Simulation summary

Crystal; Symmetry; System; Method; Result
Ag1 Cd1 Ga1 Te3; I4̄2d; (110)-oriented surface, against: TiO2; band alignment (HSE06, as a correction to r2SCAN+rVV10); "barrier for electrons from rutile TiO2 by HSE06 at the most stable face 0.81 eV; barrier for holes from rutile TiO2 by HSE06 -2.87 eV; limiting barrier from rutile TiO2 by HSE06 -2.87 eV"
As4 La3 Rh7; C2/m; (112)-oriented surface; RPBE; "adsorption energy of H by RPBE -0.67 eV; adsorption energy of CH3 by RPBE 0.55 eV; adsorption energy of H less that of CH3 by RPBE -1.22 eV"
Pb1 Sc2 Se4; Pnma; -; r2SCAN+rVV10; magnetic moment 0.0 μB per atom
ErCu8Al4; I4/mmm; -; r2SCAN meta-GGA; "density 7.33 g/cm³; energy above competing phases 30 meV/atom; states at Fermi level 0.39 per eV per atom"
quaternary Heusler MnCoNiSn; F-43m; double counting: fixed, kelvin: 600; r2SCAN+DMFT at 600 K with a fixed double counting; magnetic ions' share of the states at the poorer edge of the gap by DMFT, taken as 0 if there is no gap or a wide band sets it 0.00 %
Ba2 N2 Zn1; I4/mmm; -; a search for surface states (r2SCAN); "calculated reach of empty surface states into the gap 0.00 eV; calculated reach of filled surface states into the gap 0.18 eV; calculated part of the gap that surface states fill 0.18 eV"
La3 N2 Sn1; Pmmn; -; HSE06 hybrid DFT; "density 6.11 g/cm³; energy above competing phases 50 meV/atom"
Lu12 Mo1 O48 Y11; Cm; (010)-oriented surface; r2SCAN meta-GGA; surface energy 1.4 J/m²
CaLa3AlS7; P63; (11-21) surface; r2SCAN meta-GGA; surface energy 0.7 J/m²
Sn1 Y1 Zr2; Cmcm; -; r2SCAN meta-GGA; calculated band gap 0.0 eV
Y3Sb; P42/n; -; r2SCAN meta-GGA; "density 5.37 g/cm³; energy above competing phases 8 meV/atom; cohesive energy 4.45 eV/atom; states at Fermi level 0.75 per eV per atom"
Au1 Cu6; R3̄m; -; r2SCAN meta-GGA; "density 11.02 g/cm³; energy above competing phases 49 meV/atom; cohesive energy 3.80 eV/atom; states at Fermi level 0.30 per eV per atom"
Cu1 Si1; Immm; dilute Ge impurity; r2SCAN meta-GGA; "heat of solution of Ge on Si's site 0.23 eV; heat of solution of Ge on Si's site at saturation 0.23 eV; change of volume by one atom of Ge on Si's site 3.0 Å³"
C2 Nb1 Ta2; C2/c; (101̄)-oriented surface; RPBE; adsorption energy of H by RPBE -0.926 eV
Ta3 W4; I4/mmm; -; r2SCAN meta-GGA; "density 18.21 g/cm³; energy above competing phases 4 meV/atom; cohesive energy 8.07 eV/atom; states at Fermi level 0.56 per eV per atom"
Al1 Fe14 V1; Cmmm; -; r2SCAN meta-GGA; "shear modulus 78 GPa; Young's modulus 202 GPa"